DFT results

Compound; Space group; System; Theory; Remark; Result
strontium aluminum tantalate (Sr2AlTaO6); Fm-3m, no. 225; on the lattice of Ba2AlTaO6; SG4; without LO-TO splitting; highest zone-center phonon frequency 788 cm-1
WPd2; Immm; -; PET-MAD-S 1.6 (machine-learned potential); -; formation energy -0.02 eV/atom
Na2CsNbO4; I-42m; on the lattice of Na2TlNbO4; r2SCAN; -; theoretical band gap 4.76 eV
Na2YCuI5Br; P1, no. 1; -; PET-OMat-S (machine-learned potential); -; formation energy -1.27 eV/atom
NaAg3HfS4; P-43m, no. 215; -; r2SCAN; -; theoretical smallest direct gap 2.215 eV
VNiPt2; P4/mmm; -; MS0; -; net magnetic moment 0.47 μB/atom
Ti4CuAg; P4/mmm, no. 123; -; HSE06; -; formation energy -0.08 eV/atom
WPdNi2Ge2; P4mm; -; HSE06; -; formation energy -0.17 eV/atom